Calculated properties

Task: estimate the HSE result for Tl substituting for Sn (Tl<sub>Sn</sub>) in Na<sub>2</sub>SnBr<sub>4</sub> in No. 65 (1 in 4).
Answer: unit cell dimension a 8.440 angstrom, b lattice parameter 12.27 angstrom, c lattice constant 4.383 angstrom, average distance from the dopant site to its 6 nearest neighbors 3.232 angstrom and ΔV<sub>atom</sub>/V<sub>atom</sub> 0.871 %